La3NbO7 [Pnma], +1.2% biaxial strain in the (100) plane by evGW0@r2SCAN -> theoretical VBM–CBM gap 5.11 eV [experiment: unstrained La3NbO7 (phase not stated): band gap 3.9 eV (powder)]
CCl3F3Si [C2/m, monoclinic], at 1 GPa by BEEF-vdW -> average electron effective mass 2.10 m₀
AlAsSiS [P3m1, trigonal] by rMGGAC -> theoretical VBM–CBM gap 1.78 eV
W2MoSiC4 [P3m1, trigonal], P3m1-type order, 40% pairs of dissimilar atoms by OFR2 -> near-Fermi-level density of states (DOS, window half-width ≈ 0.4 eV) 0.558 states/eV per atom
Hf2TaSe6 (hafnium tantalum selenide) [R-3, rhombohedral], biaxial ε_∥ = -1.6%, (0001) plane by r2SCAN+D3(BJ) -> near-Fermi-level density of states (DOS, window half-width ≈ 0.2 eV) 0.364 states/eV per atom, strain energy 6.319 meV atom⁻¹, mean in-plane normal stress in the tension-positive convention -2.678 GPa
Ge4SSeTe2 [Fmm2, orthorhombic] by DFT (PBEsol) -> formation enthalpy -0.13 eV per atom
Ga4B3N6As [R3m, rhombohedral] by DFT (PBEsol) -> theoretical VBM–CBM gap 0.00 eV
intermetallic NbAg2 [Immm, orthorhombic] by vdW-DF2 -> near-Fermi-level density of states (DOS, window half-width ≈ 0.2 eV) 0.697 states/eV per atom